Compound  Symmetry  Functional  Result
InRhS3  R-3  r2SCANh  calculated minimum direct band gap 1.77 eV; density ρ 5.47 g/cm^3; E$_{hull}$ (compound itself excluded from the hull) 50 meV/atom
ZrSeS$_2$  P2$_1$/m  r2SCAN+rVV10  density ρ 4.37 g/cm^3; E$_{hull}$ (compound itself excluded from the hull) 49 meV/atom; cohesive energy of the solid 5.04 eV per atom